We ran LAK on Hf2 In2 O7 (C2/m) (remark: doubtful: it includes the strain energy of another functional's geometry) and found that its energy of formation is -2.93 eV/atom. When a neutral Ti vacancy (VTi) (site 4 of 5) in Hf2 Ir1 Si8 Ti5 (Pm) (32-atom cell, from the pure elements) is calculated with PBEsol, the defect formation energy is 2.39 eV. When Mn substituting for Ti (next to 2 C and 4 N) in Ti5CN4 (I4/m) (20% Mn) is calculated with PBE, the density of states within about 0.4 eV of the Fermi level is 0.486 states/eV per atom, the spin polarisation near the Fermi level is 13.43 %, the net spin moment of the cell is 3.133 μB and the largest spin moment on one atom is 2.996 μB. We ran PBEsol on a Fe dopant on a Zn site (FeZn) (site 4 of 4) in Mg1 O3 Zn2 (P3m1) (8.33% Fe) and found that its lattice constant a is 3.256 Å, its lattice constant c is 15.55 Å, its mean distance from the doped site to its 4 nearest neighbours is 1.965 Å and its change in volume per atom is 0.275 %. We ran PBE on the (100) Pd3 Pt2 surface (C2/m) (4.0 Å film) and found that its density of states within about 0.2 eV of the Fermi level is 1.865 states/eV per atom. When Ga1 In3 N6 Sc2 (C2/m) is calculated with PBEsol, the mean electron mass is 0.21 m_e. When the (100) surface of LiC (Immm) (5.4 Å film) is calculated with LAK, the ionization energy is 6.26 eV. We ran PBE+D3(BJ) on Zn substituting for Ga (site 1 of 4) in Ga4Se3S (P3m1) (1 in 16) and found that its substitution energy is 0.79 eV. When a neutral Si vacancy (VSi) (site 6 of 7) in Ge4 Si7 Sn1 (P1) (24-atom cell, from the pure elements) is calculated with r²SCAN, the defect formation energy is 1.98 eV. We ran HSEsol on a vanadium dopant on a Zn site in Hg1 Mg1 Te4 Zn2 (P4̄m2) (1 in 8) and found that its calculated gap between filled and empty levels is 0.635 eV, its net spin moment of the cell is 3 μB and its largest spin moment on one atom is 2.525 μB. When O4 Ta1 W1 (P4̄2₁m) is calculated with LAK (remark: doubtful: it includes the strain energy of another functional's geometry), the energy of formation is -2.51 eV/atom. We ran PBE on the (001) surface of CoNiAs2 (Pnnm) (9.1 Å film) and found that its mean distance to the nearest neighbour is 2.337 Å, its distance between the film's outermost nuclei is 7.425 Å and its shortest distance between two atoms is 2.246 Å. We ran MACE-MPA-0 (machine-learned potential) on a neutral In-on-Sb antisite defect (InSb) in Al1 As3 Ga1 In2 Sb1 (Pm) (32-atom cell, from the pure elements) and found that its defect formation energy is 1.07 eV. We ran PBE on ZrNbBSi (R3m) and found that its lattice constant a is 3.405 Å, its lattice constant c is 18.76 Å, its density is 5.898 g/cm³, its mean distance to the nearest neighbour is 2.420 Å and its shortest distance between two atoms is 2.328 Å. When the (001) surface of B20 MnSi (P213) (4.4 Å film) is calculated with PW91 (remark: doubtful: it includes the strain energy of another functional's geometry), the surface energy is 1.92 J/m2. When a neutral Sb-on-In antisite defect (SbIn) (site 1 of 4) in Al2 As3 In4 Sb3 (P3m1) (36-atom cell) is calculated with PBEsol (remark: doubtful), the net spin moment of the cell is 0.222 μB and the largest spin moment on one atom is 0.024 μB.